Computed values

When Ba2CaC6O6N6 in R-3, no. 148 is calculated with HSE06+D3, the formation energy is -1.38 eV/atom.
We ran DFT (r2SCAN) on K2MgTe2 in Ibam, no. 72 and found that its formation energy is -1.25 eV/atom.
We ran DFT (r2SCAN) on Ta6S in P-1, no. 2 and found that its formation energy is -0.32 eV/atom.
When V4Pd5 in I4/mmm, no. 139 is calculated with DFT (r2SCAN), the formation energy is -0.24 eV/atom.
We ran DFT-PBEsol on V2SnC MAX phase in P63/mmc, no. 194 and found that its formation energy is -0.42 eV/atom.
When Sc4GaS3 in C2/m, no. 12 is calculated with DFT (r2SCAN), the formation energy is -1.74 eV/atom.
We ran DFT (r2SCAN) on antiperovskite Li3OBr in Pm-3m, no. 221 and found that its formation energy is -1.85 eV/atom.
When heazlewoodite-type Ni3Se2 is calculated with DFT (r2SCAN), the formation energy is -0.29 eV/atom. In experiments on it, the formation enthalpy is -179.5 kJ/mol (298.15 K, direct reaction calorimetry).
When Ca5Au2 in C2/c, no. 15 (no spin) is calculated with DFT (r2SCAN), the formation energy is -0.57 eV/atom.
When Sc6GeS5 in C2/m, no. 12 is calculated with DFT (r2SCAN), the formation energy is -1.94 eV/atom.
When Ca8N5 in C2/m, no. 12 is calculated with DFT (r2SCAN), the formation energy is -0.88 eV/atom.
When ZnSbO2Cl in P21/m, no. 11 is calculated with r²SCAN+rVV10, the formation energy is -1.49 eV/atom.